DFT results

Calculations on KHfO(AsO4) in C2/c with r²SCAN + spin-orbit coupling yield a spin-splitting energy ΔE (VB) of 0.00 meV, a spin-splitting parameter α of the valence band of 0.00 eV Å, a conduction-band spin splitting of 0.00 meV and a linear spin-splitting coefficient of the conduction band of 0.00 eV Å.
With DFT-r2SCAN, we obtain for Ti$_6$Bi$_7$BaO$_{24}$ in P1 an effective mass of electrons at an angle of 12° to the normal of the (100) plane of 1.5 m0 and an electron effective mass at 12° from the b axis of 2.9 m0.
Calculations on Al$_3$HfSc$_4$ in P4/mmm with DFT-r2SCAN yield a perceptual lightness L* of 79, an a* of 4, a CIELAB yellow-blue coordinate b* of 2 and a C*$_{ab}$ of 4.
Calculations on AuAgPt$_2$ in P4mm with DFT-r2SCAN yield a small-sphere absorption in water over the 400–700 nm range of 17 μm²/μm³ and a small-sphere absorption in water over the 700–1350 nm range of 3.5 μm²/μm³.